{"formula": "third intermediate in the aqueous cleavage of the Si-N bond of Si(NHSiH3)F2-NHSiH3 (a cluster model of silicon nitride) by water (helped by H3PO4)", "case": "3 further explicit waters, etchant at 1 mol/L, associative path; at this point: adduct", "xc": "B3LYP-D4/C-PCM", "Si–N distance to the leaving group [Å]": 1.917, "new Si–O bond length [Å]": 1.628, "angle θ between the newly formed bond and the bond to the leaving group (LG) [degrees]": 95}
{"formula": "elementary step Al(CH3)F2* → Al(CH3)F* + F* at the Al/Ir-terminated (110) surface of IrAl", "xc": "harmonic transition-state theory on rev-vdW-DF2", "remark": "this method missed its lab check on barriers", "log10 of the forward rate constant in s⁻¹ at 200 °C": 6.0, "log10 of the forward rate constant in s⁻¹ at 300 °C": 7.3, "log10 of the forward rate constant in s⁻¹ at 400 °C": 8.2, "log10 of the reverse rate constant in s⁻¹ at 300 °C, per site at unit coverages": 12.3, "log10 γ at 300 °C, γ = reaction probability per gas-surface collision": 0.0}
{"formula": "gaseous Fe(CO)3(N2)", "case": "name: tricarbonyl(dinitrogen)iron", "xc": "ωB97M-V//ωB97X-D3(BJ)", "Fe 3d character of the orbital vacated on vertical ionization [%]": 65, "C 2p character of the orbital vacated on vertical ionization [%]": 16, "O 2p character of the orbital vacated on vertical ionization [%]": 14, "r_rms (ionized orbital, vertical ionization) [Å]": 1.5}
{"formula": "thermal ALD of Mo on Mo(110) from MoBr4, then HI, then H2", "case": "doses: 10 Pa for 2 s then 100 Pa for 10 s then 100 Pa for 10 s, with 5 s purges", "xc": "a mean-field microkinetic model on r²SCAN+rVV10//rev-vdW-DF2 (worse than guessing on published processes)", "remark": "this model missed its lab check; no growth of Mo; that may be false, as this functional puts deposition too far uphill", "net areal density of Mo atoms added per cycle at 200 °C [atoms/nm²]": 0.076, "net areal density of Mo atoms added per cycle at 300 °C [atoms/nm²]": 0.014, "net areal density of Mo atoms added per cycle at 400 °C [atoms/nm²]": 0.055}